Computed values

Task: estimate the HISS result for a Si vacancy near the interface of nitridated SiO₂ with the polar faces of 4H-SiC (0.6 Å into the 4H-SiC from interface 1, the Si face, (0001), of 4H-SiC against nitrided SiO2, at a site bonded to 3 C + 1 N) (remark: one site in one model; shallow levels aren't counted; the defect moves or rebonds away from this site; a broken-symmetry spin state).
Answer: stable charge with the Fermi level at the VBM of 4H-SiC 2 e and stable charge with the Fermi level at the CBM of 4H-SiC -3 e